Computed values

Within LAK ΔSCF on r2SCAN geometries, a Ga atom (with a share of the trapped electrons; neighbours O at 1.86, 1.87 and 1.94 Å; nearest metal Ga at 2.47 Å; 3.95 Å from the defect) at interstitial H (charge -1; as a hydroxyl; nearest metals Zn at 2.4 Å, In at 2.6 Å, Ga at 2.6 Å, Ga at 2.6 Å and Zn at 2.7 Å) in amorphous In-Ga-Zn oxide (In:Ga:Zn = 1:3:6) (remark: not checked against measurements; a learned potential made the glass; metals trap two of the electrons, and in HSE06 such forms are almost never as stable as charge +1; without the cell's charged background, about 0.2 eV higher per unit of positive charge) is found to have a core-level Ga 2p binding-energy shift (relative to its element's mean in the defect-free film) of -0.94 eV. Zr on Ga's site next to interstitial O in β-Ga2O3 (space group C2/m) (charge +1, on the Ga site with 6 O at 1.94 to 2.07 Å and the O site with 3 Ga at 1.84 to 1.94 Å, atom: Ga with 5 O at 1.82 to 2.05 Å, 2.1 Å from the defect) was studied in PBEsol ΔSCF on r2SCAN geometries (remark: such values missed their lab check, which had only other elements), where its core-level Ga 2p binding-energy shift (relative to the same site in the perfect crystal) equals 0.71 eV and its core-level Ga 2p binding-energy shift (relative to the mean over Ga's sites in the perfect crystal) equals 0.78 eV. Within HSE06 ΔSCF on r2SCAN geometries, a Ga atom (with a share of the trapped electrons; neighbours O at 1.84, 1.91 and 2.00 Å; nearest metal Ga at 2.52 Å; 1.21 Å from the defect) at an O vacancy (charge 0; the missing O was bonded to 2 Ga and 1 Zn; nearest metals Ga at 1.2 Å, Ga at 1.6 Å, Zn at 2.5 Å, Ga at 3.1 Å and Ga at 3.3 Å) in amorphous ternary oxide containing gallium and zinc in a mole ratio of 5 to 1 (remark: not checked against measurements; a learned potential made the glass) is found to have a core-level Ga 2p binding-energy shift (relative to its element's mean in the defect-free film) of -0.37 eV.